Within DFT (r2SCAN), an In atom (bonded to 6 O; 3.89 Å from the defect) at interstitial H (charge -1; as H on metal; nearest metals In at 1.7 Å, In at 1.9 Å, In at 2.7 Å, In at 2.8 Å and In at 3.4 Å) in a-In-Zn-O (cation ratio In:Zn = 1:1) (remark: such values missed their lab check, which had only other elements; a learned potential made the glass; usually not the lowest form at this charge; the sign means little, as η is near 1) is found to have a nuclear quadrupole interaction constant C_Q(¹¹⁵In) of 258 MHz and an electric-field-gradient (EFG) asymmetry η of 0.95.
An In atom (bonded to 6 O at 2.08 to 2.25 Å) in a-In-Ga-O (cation ratio In:Ga = 2:1) (defect-free, melt-quenched sample 2) was studied in HSE06 on r²SCAN geometries (remark: such values missed their lab check, which had only other elements; a learned potential made the glass), where its nuclear quadrupole interaction constant C_Q(¹¹⁵In) equals -168 MHz.
An In atom (bonded to 5 O; 3.72 Å from the defect) at an O vacancy holding one H (charge -1; as H on metal; the missing O was bonded to 1 Ga and 3 Zn; nearest metals Zn at 1.8 Å, Zn at 1.9 Å, Zn at 2.0 Å, Ga at 3.0 Å and In at 3.3 Å) in InGaZnO4 in the amorphous phase was studied in LAK on r²SCAN geometries (remark: such values missed their lab check, which had only other elements; a learned potential made the glass; it may ionize in a larger cell; metals trap two of the electrons, and in HSE06 such forms are almost never as stable as charge +1; the sign means little, as η is near 1), where its nuclear quadrupole interaction constant C_Q(¹¹⁵In) equals 311 MHz.
An In atom (bonded to 5 O at 2.05 to 2.26 Å) (the higher in coupling of 2 such) in amorphous In-Ga-Zn oxide (In:Ga:Zn = 2:1:1) (defect-free, quenched sample 3) was studied in DFT (r2SCAN) (remark: such values missed their lab check, which had only other elements; a learned potential made the glass), where its nuclear quadrupole interaction constant C_Q(¹¹⁵In) equals 186 MHz and its electric-field-gradient (EFG) asymmetry η equals 0.81.
An In atom (bonded to 6 O at 2.06 to 2.33 Å) in amorphous phase of In-Ga-Zn-O with 3:1:2 cation stoichiometry (defect-free, melt-quenched sample 1) was studied in DFT (r2SCAN) (remark: such values missed their lab check, which had only other elements; a learned potential made the glass), where its nuclear quadrupole interaction constant C_Q(¹¹⁵In) equals 191 MHz and its electric-field-gradient (EFG) asymmetry η equals 0.86.
An In atom (bonded to 6 O; 3.73 Å from the defect) at interstitial H (charge +1; as a hydroxyl; nearest metals In at 2.6 Å, In at 2.6 Å, In at 3.0 Å, In at 3.1 Å and In at 3.2 Å) in amorphous phase of In-Ga-Zn-O with 10:1:1 cation stoichiometry was studied in LAK on r²SCAN geometries (remark: such values missed their lab check, which had only other elements; a learned potential made the glass; includes a lasting rearrangement of the glass), where its nuclear quadrupole interaction constant C_Q(¹¹⁵In) equals 226 MHz.
Within LAK on r²SCAN geometries, an In atom (with a share of the trapped electrons; neighbours O at 2.10, 2.15, 2.19 and 2.30 Å; nearest metal In at 2.91 Å; 2.0 Å from the defect) at an O vacancy holding one H (charge -1; as H on metal; the missing O was bonded to 3 In and 1 Ga; nearest metals In at 2.0 Å, Ga at 2.1 Å, In at 2.2 Å, In at 2.4 Å and Ga at 3.2 Å) in a-In-Ga-O (cation ratio In:Ga = 1:1) (remark: such values missed their lab check, which had only other elements; a learned potential made the glass; it may ionize in a larger cell; metals trap two of the electrons, and in HSE06 such forms are almost never as stable as charge +1) is found to have a nuclear quadrupole interaction constant C_Q(¹¹⁵In) of 185 MHz and an electric-field-gradient (EFG) asymmetry η of 0.81.
An In atom (bonded to 6 O at 2.11 to 2.25 Å) in amorphous phase of In-Ga-Zn-O with 3:1:1 cation stoichiometry (defect-free, melt-quenched sample 3) was studied in DFT (r2SCAN) (remark: such values missed their lab check, which had only other elements; a learned potential made the glass), where its nuclear quadrupole interaction constant C_Q(¹¹⁵In) equals -85 MHz and its electric-field-gradient (EFG) asymmetry η equals 0.77.
Within HSE06 on r²SCAN geometries, an In atom (bonded to 6 O at 2.14 to 2.30 Å) in In2O3 in the amorphous phase (defect-free, melt-quenched sample 1) (remark: such values missed their lab check, which had only other elements; a learned potential made the glass) is found to have a nuclear quadrupole interaction constant C_Q(¹¹⁵In) of -176 MHz.
An In atom (bonded to 5 O; 2.49 Å from the defect) at an O vacancy (charge 0; the missing O was bonded to 2 In and 2 Ga; nearest metals Ga at 1.5 Å, Ga at 1.9 Å, In at 2.4 Å, In at 2.5 Å and Zn at 3.5 Å) in amorphous phase of In-Ga-Zn-O with 4:2:3 cation stoichiometry was studied in LAK on r²SCAN geometries (remark: such values missed their lab check, which had only other elements; a learned potential made the glass; it may ionize in a larger cell; the sign means little, as η is near 1), where its nuclear quadrupole interaction constant C_Q(¹¹⁵In) equals 99 MHz.
Within r²SCAN with semicore states, an In atom (bonded to 6 O at 2.14 to 2.41 Å) in amorphous phase of In-Ga-Zn-O with 1:2:1 cation stoichiometry (defect-free, melt-quenched sample 2) (remark: such values missed their lab check, which had only other elements; a learned potential made the glass) is found to have a nuclear quadrupole interaction constant C_Q(¹¹⁵In) of 238 MHz.
An In atom (bonded to 7 O; 3.91 Å from the defect) at an O vacancy holding one H (charge +1; as H on metal; the missing O was bonded to 1 In and 3 Zn; nearest metals Zn at 1.8 Å, In at 2.1 Å, Zn at 2.4 Å, Zn at 2.4 Å and In at 3.6 Å) in amorphous phase of In-Ga-Zn-O with 5:1:6 cation stoichiometry was studied in LAK on r²SCAN geometries (remark: such values missed their lab check, which had only other elements; a learned potential made the glass), where its nuclear quadrupole interaction constant C_Q(¹¹⁵In) equals 208 MHz.
Within DFT (r2SCAN), an In atom (bonded to 6 O; 3.52 Å from the defect) at an O vacancy holding one H (charge -1; as H on metal; the missing O was bonded to 2 In and 1 Zn; nearest metals Zn at 1.8 Å, In at 2.1 Å, In at 2.3 Å, In at 3.3 Å and In at 3.4 Å) in amorphous phase of In-Ga-Zn-O with 2:1:3 cation stoichiometry (remark: such values missed their lab check, which had only other elements; a learned potential made the glass; metals trap two of the electrons, and in HSE06 such forms are almost never as stable as charge +1; includes a lasting rearrangement of the glass) is found to have a nuclear quadrupole interaction constant C_Q(¹¹⁵In) of -166 MHz and an electric-field-gradient (EFG) asymmetry η of 0.82.
An In atom (bonded to 5 O at 2.07 to 2.17 Å) in amorphous In-Ga-Zn oxide (In:Ga:Zn = 4:1:1) (defect-free, quenched sample 4) was studied in DFT (r2SCAN) (remark: such values missed their lab check, which had only other elements; a learned potential made the glass), where its nuclear quadrupole interaction constant C_Q(¹¹⁵In) equals -202 MHz and its electric-field-gradient (EFG) asymmetry η equals 0.53.
Within HSE06 on r²SCAN geometries, an In atom (bonded to 5 O; 3.74 Å from the defect) at an O vacancy (charge +2; the missing O was bonded to 1 In, 1 Ga and 1 Zn; nearest metals Zn at 2.3 Å, Ga at 2.7 Å, In at 3.0 Å, In at 3.1 Å and Ga at 3.4 Å) in amorphous phase of In-Ga-Zn-O with 2:1:2 cation stoichiometry (remark: such values missed their lab check, which had only other elements; a learned potential made the glass) is found to have a nuclear quadrupole interaction constant C_Q(¹¹⁵In) of 284 MHz.
An In atom (bonded to 6 O; to 5 O without the defect; 2.71 Å from the defect) at interstitial H (charge +1; as a hydroxyl; nearest metals In at 2.5 Å, In at 2.7 Å, In at 2.7 Å, In at 2.9 Å and In at 3.2 Å) in a-In-Ga-O (cation ratio In:Ga = 3:1) was studied in DFT (r2SCAN) (remark: such values missed their lab check, which had only other elements; a learned potential made the glass), where its nuclear quadrupole interaction constant C_Q(¹¹⁵In) equals 136 MHz and its electric-field-gradient (EFG) asymmetry η equals 0.64.
Within HSE06 on r²SCAN geometries, an In atom (with a share of the trapped electrons; neighbours O at 2.07, 2.18, 2.22, 2.31 and 2.48 Å; nearest metal In at 2.87 Å; 4.16 Å from the defect) at interstitial H (charge -1; as a hydroxyl; nearest metals Zn at 2.5 Å, Ga at 2.5 Å, In at 2.7 Å, In at 2.8 Å and Ga at 3.0 Å) in amorphous In-Ga-Zn oxide (In:Ga:Zn = 3:2:1) (remark: such values missed their lab check, which had only other elements; a learned potential made the glass; metals trap two of the electrons, and in HSE06 such forms are almost never as stable as charge +1) is found to have a nuclear quadrupole interaction constant C_Q(¹¹⁵In) of -282 MHz and an electric-field-gradient (EFG) asymmetry η of 0.79.
Within HSE06 on r²SCAN geometries, an In atom (bonded to 6 O at 2.08 to 2.41 Å) in a-In-Zn-O (cation ratio In:Zn = 1:3) (defect-free, melt-quenched sample 4) (remark: such values missed their lab check, which had only other elements; a learned potential made the glass) is found to have a nuclear quadrupole interaction constant C_Q(¹¹⁵In) of 117 MHz.
An In atom (bonded to 6 O; 3.09 Å from the defect) at interstitial H (charge -1; as a hydroxyl; nearest metals Zn at 2.6 Å, In at 2.8 Å, In at 2.9 Å, In at 3.1 Å and In at 3.1 Å) in amorphous In-Ga-Zn oxide (In:Ga:Zn = 5:1:3) was studied in DFT (r2SCAN) (remark: such values missed their lab check, which had only other elements; a learned potential made the glass; metals trap two of the electrons, and in HSE06 such forms are almost never as stable as charge +1; includes a lasting rearrangement of the glass), where its nuclear quadrupole interaction constant C_Q(¹¹⁵In) equals -278 MHz and its electric-field-gradient (EFG) asymmetry η equals 0.48.